{"compound": "SrCu2Ga2", "space_group": "I4/mmm", "method": "DFT (r2SCAN)", "D_calc [g/cc]": 6.20, "energy of cohesion [eV atom⁻¹]": 3.37, "total DOS at the Fermi energy [per eV per atom]": 0.507}
{"compound": "Cs4Ca3H10", "space_group": "I4/mmm", "method": "DFT (r2SCAN)", "D_calc [g/cc]": 3.07, "decomposition energy ΔEd (compound minus competing phases) [meV/atom]": 4, "energy of cohesion [eV atom⁻¹]": 2.39}
{"compound": "Hg2GeSiAs4", "space_group": "I-4", "method": "r2SCAN+rVV10", "D_calc [g/cc]": 6.82, "decomposition energy ΔEd (compound minus competing phases) [meV/atom]": 47, "energy of cohesion [eV atom⁻¹]": 2.84}
{"compound": "krutaite (CuSe2)", "method": "DFT (r2SCAN)", "D_calc [g/cc]": 6.40, "decomposition energy ΔEd (compound minus competing phases) [meV/atom]": 9, "energy of cohesion [eV atom⁻¹]": 3.11, "total DOS at the Fermi energy [per eV per atom]": 0.57}